| compound | space group | system | method | remark | harm. freq. [cm⁻¹] |
|---|---|---|---|---|---|
| alpha-cristobalite SiO<sub>2</sub> (101) surface carrying 4.9 × 10¹⁴ single silanols/cm² | - | band of the symmetric Ru-C stretch of CH bonded to two C and Ru (one mode per cell) at the reacting site after the step O-H* + Ru(EtCp)(dmpd) → O-Ru(EtCp)* + Hdmpd (dmpd = 2,4-dimethylpentadienyl), 1.6 nm² cell | rev-vdW-DF2 | such values missed their lab check in r2SCAN+rVV10; the product may have lower forms; less sure, as it couples to atoms that were held | 435 |
| Si (001) (2×1 phase, H-capped elsewhere) | - | band of the antisymmetric Si-H stretch of SiH2 bonded to Cl and Sn (one mode per cell) at the reacting site after the step SiH2Cl2(g) → SiH2Cl* + Cl* (at the two atoms of one dimer (bare Si and bare Sn)), 2.4 nm² cell | DFT (PBEsol) | the product may have lower forms | 2154 |
| β-silicon nitride | P6<sub>3</sub>/m, no. 176 | vacancy on the Si sublattice complexed with an interstitial H atom, charge -3, Cs symmetry, local vibrational mode: the 2nd highest of 2 found about its light atoms, a bend or wag of H across its bond to N | HSE06 at r²SCAN's lattice | - | 1207 |